Simulation summary

Mn5TeCl9 (P21212) by r2SCAN -> bulk modulus B0 41 GPa
tetragonal Sc3Ge2 (P4/mbm) by r2SCAN (remark: the magnetic order is undecided) -> magnetization M 0.04 μB per atom
NaNbO3 (P-1) by r2SCAN -> crystal density 3.30 g/cm³, ΔE vs. competing phases 155 meV/atom, cohesive energy 5.79 eV atom⁻¹; vs observed: NaNbO3 (lueshite, Pbcm): density = 4.44 g/cm³
orthorhombic ZnNi3S4 (Cmc21) by r²SCAN+rVV10 -> crystal density 5.06 g/cm³, ΔE vs. competing phases 75 meV/atom, cohesive energy 4.14 eV atom⁻¹
tetragonal Nb2PdSn2 (I4/mmm) by r2SCAN -> magnetization M 0.00 μB per atom
rhombohedral CoRh3O6 (R-3m) by r²SCAN+U -> crystal density 7.13 g/cm³, ΔE vs. competing phases 24 meV/atom, N(EF) 0.09 per eV per atom
monoclinic NdTm4OsTe4 (Cm), compare: mixture by RPBE (remark: 4f levels left out) -> V_RPBE 30.27 Å^3/atom, RPBE formation energy -1.014 eV atom⁻¹
hexagonal BiGaO2 (P63/mmc) by r²SCAN+rVV10 -> magnetization M 0.00 μB per atom
orthorhombic LaScHfO5 (Pnnm) by r2SCAN -> magnetization M 0.00 μB per atom
monoclinic La2Cr2B3 (C2/m) by r2SCAN (remark: the magnetic order is undecided) -> site magnetic moment (max.) 0.52 Bohr magnetons, μ_0M_s 0.03 T, spin polarization ratio at the Fermi energy (absolute value) 4 %, energy of the lowest non-ferromagnetic order relative to the ferromagnetic state 3 meV per magnetic atom
Co2HfSnO6 (Pna21) by r²SCAN+U+rVV10 -> ΔEf -2.18 eV atom⁻¹
orthorhombic SrHfSnS5 (Pbam) by r2SCAN -> magnetization M 0.00 μB per atom
tetragonal PbSnTe2 (P4/mmm) by r²SCAN+rVV10 -> cell volume per atom 33.0 Å^3/atom
Ca4SiO2 (Amm2) by r2SCAN -> crystal density 2.73 g/cm³, cohesive energy 4.65 eV atom⁻¹
monoclinic Ag3BiCl7 (Cm), (20-1) surface plane by r²SCAN+rVV10 (remark: may be polar) -> specific surface energy 0.26 J m-2
monoclinic Zn2AlO2(AsO4) (P21/m) by r²SCAN+rVV10 -> cell volume per atom 10.1 Å^3/atom